Computed values

Cu2Zn [I4/mmm] (on the lattice of Ag2Zn) was studied in PBE, where its mean density of states in a window of roughly ±0.2 eV centred on EF equals 0.333 states/eV per atom and its ⟨vF⟩ equals 10.22 10⁵ m/s. Within r2SCAN, TiTaCN [R3m] is found to have a mean density of states in a window of roughly ±0.2 eV centred on EF of 0.329 states/eV per atom and a ⟨vF⟩ of 6.702 10⁵ m/s. Within PBE, MoAg [R-3m] is found to have a mean density of states in a window of roughly ±0.2 eV centred on EF of 0.742 states/eV per atom and a ⟨vF⟩ of 6.072 10⁵ m/s. Within SCAN, NiPb2 [Pnnm] is found to have a mean density of states in a window of roughly ±0.2 eV centred on EF of 0.548 states/eV per atom. Within PBE, Fe2CoPd [P4/mmm] (-0.5% biaxial strain in the (001) plane) is found to have a mean density of states in a window of roughly ±0.2 eV centred on EF of 0.766 states/eV per atom, a ⟨vF⟩ of 3.275 10⁵ m/s, a spin polarization P close to the Fermi level of -62.31 % and a highest spin magnetic moment among all atomic sites of 2.816 μ_B. Ti4Si3Ge [Fmmm] (+1.2% uniaxial strain along [001]) was studied in PBEsol, where its mean density of states in a window of roughly ±0.2 eV centred on EF equals 0.597 states/eV per atom, its energy difference ΔE with respect to the unstrained lattice equals 0.569 meV atom⁻¹ and its axial stress under uniaxial loading (tensile positive) equals 1.166 GPa. Within TPSS, ordered Ba0.5Sr0.5RuO3 [Imm2] is found to have a mean density of states in a window of roughly ±0.2 eV centred on EF of 0.297 states/eV per atom, a spin polarization P close to the Fermi level of -70.61 % and a highest spin magnetic moment among all atomic sites of 1.364 μ_B. Cu4Ag2GaSn [Amm2] (-2% biaxial strain in the (010) plane) was studied in PBEsol, where its mean density of states in a window of roughly ±0.2 eV centred on EF equals 0.265 states/eV per atom, its energy difference ΔE with respect to the unstrained lattice equals 2.158 meV atom⁻¹ and its mean in-plane stress (negative in compression) equals -1.457 GPa. Within LDA, Cu2ZrP2 [P-3m1] (+1.6% biaxial strain in the (0001) plane) is found to have a mean density of states in a window of roughly ±0.2 eV centred on EF of 0.131 states/eV per atom, an energy difference ΔE with respect to the unstrained lattice of 6.486 meV atom⁻¹ and a mean in-plane stress (negative in compression) of 4.312 GPa. K2WAgBr6 [Fm-3m] was studied in SCAN, where its mean density of states in a window of roughly ±0.2 eV centred on EF equals 1.215 states/eV per atom. PdPtNi2Si4 [Pm] (+1.5% uniaxial strain along [010]) was studied in PBEsol, where its mean density of states in a window of roughly ±0.2 eV centred on EF equals 0.247 states/eV per atom, its energy difference ΔE with respect to the unstrained lattice equals 0.910 meV atom⁻¹ and its axial stress under uniaxial loading (tensile positive) equals 1.582 GPa. Within LDA, CuZr [Cm] is found to have a mean density of states in a window of roughly ±0.2 eV centred on EF of 1.002 states/eV per atom. Pt2Ge [P63/mmc] (at 10 GPa) was studied in PBEsol, where its mean density of states in a window of roughly ±0.2 eV centred on EF equals 0.651 states/eV per atom. ordered Sn0.5Ge0.5N [I-42d] was studied in PBE (remark: doubtful), where its mean density of states in a window of roughly ±0.2 eV centred on EF equals 0.027 states/eV per atom. Pt3SSe4Te [Cm] was studied in r²SCAN+rVV10, where its mean density of states in a window of roughly ±0.2 eV centred on EF equals 0.410 states/eV per atom. ordered HgGaSe1.5Te0.5 [P3m1] was studied in PBE+D3(BJ), where its mean density of states in a window of roughly ±0.2 eV centred on EF equals 0.522 states/eV per atom.